First-principles data

DFT (PBEsol) gives an isolated sheet of ZrSnTe₄ (in-plane εxx = εyy = +2%) a calculated electronic band gap of 0.0 eV.
PET-OMAD-S (machine-learned potential) predicts that W₆PdZn [P4/mmm] has a modulus of rigidity (Hill average) of 81.09 GPa, a Young's modulus (Voigt–Reuss–Hill average) of 222.2 GPa, an elastic constant C11 of 329.0 GPa, an elastic constant C12 of 253.3 GPa, an elastic constant C13 of 273.2 GPa and an elastic constant C33 of 312.8 GPa.
DFT (PBEsol) gives Ag5CuSn2 [Pm] (+0.5% uniaxial strain along [001]) a maximum distance from Ag to its first-shell neighbors of 3.032 Å.
DFT (PBE) gives Co₄Al₃Fe [P4/mmm] (biaxial ε∥ = +1%, (100) plane) a net magnetization of 0.7 Bohr magnetons per atom.